Formula; Space group; System; Method; Remark; Effective mass of electrons [m₀]
Nb2S5; Pbam; -; LDA; doubtful: the gap is so narrow that the bands may be inverted; 0.33
Ca2ZrTiO6; I4/m; -; GGA-PBE; doubtful; 0.96
ordered ZnSi0.5Ge0.5P2; Pc; -; GGA-PBEsol; -; 0.43
ZnHfO3; R3c; -; PBE+U; -; 0.40
ZnSc2SiO6; I4/m; -; r2SCAN+D3(BJ); -; 1.35
CdPbSe2; P3m1; -; optB88-vdW; -; 0.34
GeSi2N4; Pm; ε_biax = -1.5% in the (010) plane; GFN1-xTB (tight binding); doubtful; 0.85
CdZnSiTe4; Ama2; -; GGA-PBEsol; -; 0.67